Calculated properties

compound  symmetry  system  functional  volume in PBE+MBD-FI [Å³ per atom]  exfoliation energy in PBE+MBD-FI [meV/Å²]
Zr(SCN)$_2$S  P$\bar{1}$, No. 2  scheme: MBD-FI, parts: layers  PBE+MBD-FI  22.30  9.1
YSeCl  Pmmn  scheme: MBD-FI, parts: layers  PBE+MBD-FI  26.75  11.5